trigonal BaCa₂O₃ [P-3m1], conduction-band electrons by r2SCAN + SOC → maximum S²σ/τ at 300 K 12 ×10¹⁰ W/(m K² s), maximum S²σ/τ at 600 K 34 ×10¹⁰ W/(m K² s), maximum S²σ/τ at 900 K 57 ×10¹⁰ W/(m K² s)
monoclinic Ag₂ZnSnTe₃S [Cm], conduction-band electrons by HSE06 + SOC → maximum S²σ/τ at 300 K 3.4 ×10¹⁰ W/(m K² s), maximum S²σ/τ at 600 K 12 ×10¹⁰ W/(m K² s), maximum S²σ/τ at 900 K 23 ×10¹⁰ W/(m K² s)